We ran TASK on interstitial O near the interface of Al2O3 on cation-terminated In0.5Ga0.5As(001) (3.0 Å into the In0.5Ga0.5As from interface 2, the lower cation-terminated (001) face of In0.5Ga0.5As against Al2O3, bonded to 1 As + 1 Ga at charge 0, bonded to 2 Al + 1 Ga at charge -2) (remark: one site in one model; shallow levels aren't counted; its depth differs with its charge) and found that its stable charge state q at EF = EV (In0.5Ga0.5As) is 0.00 e and its q(EF = E_CBM), In0.5Ga0.5As is -2 e.